Calculated properties

crystal & space group & system & method & remark & result \\
\hline
hafnium nitride & #225 & pure shear stress on the (111) plane in the [11$\bar{2}$] direction & r2SCAN meta-GGA & - & volume change (at 1.4% shear strain) 0.0 %; volume change (at 3.5% shear strain) 0.1 %; volume change (at 7% shear strain) 0.4 %; volume change (at 10.5% shear strain) 0.9 %; volume change (at 14% shear strain) 1.6 %; volume change (at 17.5% shear strain) 2.5 % \\
nickel trialuminide & #62 & D0_11 (Fe3C-type), axes ordered c < a < b, relaxed shear in the (110)[001] system & r2SCAN meta-GGA & - & volume change (at 13.1% shear strain) 0.7 % \\
copper(I) iodide & #216 & [110] tensile deformation with full transverse and shear relaxation & r2SCAN meta-GGA & - & volume change (at 1% tensile strain) 0.4 %; volume change (at 2.5% tensile strain) 0.8 %; volume change (at 5% tensile strain) 1.5 %; volume change (at 7.5% tensile strain) 2.2 %; volume change (at 10% tensile strain) 2.8 %; volume change (at 12.5% tensile strain) 3.2 % \\
magnesium oxide & #225 & [100] tensile deformation with full transverse and shear relaxation & r2SCAN meta-GGA & past the first instability in r2SCAN & volume change (at 10% tensile strain) 5.9 % \\
zirconium nitride & #225 & relaxed [111] tensile loading at a fixed hydrostatic pressure of 4 GPa, with the pressurized crystal as the stress and strain reference & r2SCAN meta-GGA & - & volume change (at 15% tensile strain) 7.4 %; volume change (at 17.5% tensile strain) 9.1 %; volume change (at 20% tensile strain) 10.8 % \\
NbAl3 & I4/mmm & D022 structure, under a constant hydrostatic pressure of 8 GPa, in tension along [100], other stresses relaxed, stress and strain counted from the hydrostatic state & r2SCAN meta-GGA & - & volume change (at 1% tensile strain) 0.5 %; volume change (at 2.5% tensile strain) 1.3 %; volume change (at 5% tensile strain) 2.6 %; volume change (at 7.5% tensile strain) 4.1 %; volume change (at 10% tensile strain) 5.5 %; volume change (at 12.5% tensile strain) 6.9 % \\
rhodium & #225 & relaxed [111] tensile loading at a fixed hydrostatic pressure of 4 GPa, with the pressurized crystal as the stress and strain reference & r2SCAN meta-GGA & run without spin, though a magnetic state lies lower at the highest stress & volume change (at 1% tensile strain) 0.6 %; volume change (at 2.5% tensile strain) 1.5 %; volume change (at 5% tensile strain) 3.1 %; volume change (at 7.5% tensile strain) 4.7 % \\
Si & Fd-3m & ordered alloy with Se on 1 of 16 Si sites, neutral Si15Se cell of symmetry R3m, in tension along [111], other stresses relaxed & r2SCAN meta-GGA & the cell distorts with no load, and only one orientation of that was followed; a metastable form, as the cell has a lower one with no load & volume change (at 15% tensile strain) 10.5 %; volume change (at 16.3% tensile strain) 11.7 %; volume change (at 17.5% tensile strain) 12.8 %; volume change (at 18.1% tensile strain) 13.5 %; volume change (at 18.8% tensile strain) 14.2 %; volume change (at 20% tensile strain) 15.6 % \\
iron monoaluminide & #221 & pure shear stress on the (110) plane in the [001] direction & r2SCAN meta-GGA & a lower, probably false magnetic state was set aside; run without spin, though a magnetic state lies lower at the highest stress; past the first instability in r2SCAN & volume change (at 17.5% shear strain) 2.1 %; volume change (at 21% shear strain) 2.9 %; volume change (at 24.5% shear strain) 3.8 %; volume change (at 28% shear strain) 4.7 %; volume change (at 31.5% shear strain) 5.7 %; volume change (at 35% shear strain) 6.6 % \\
niobium nitride & #225 & [111] tensile test under a steady hydrostatic tensile preload of 2 GPa, otherwise free to deform, stress and strain zeroed after preloading & r2SCAN meta-GGA & in r2SCAN the structure is unstable, or nearly so, even before it's strained & volume change (at 45% tensile strain) 21.3 %; volume change (at 47.5% tensile strain) 23.1 %; volume change (at 50% tensile strain) 24.9 %; volume change (at 52.5% tensile strain) 26.6 %; volume change (at 55% tensile strain) 28.5 %; volume change (at 57.5% tensile strain) 30.3 % \\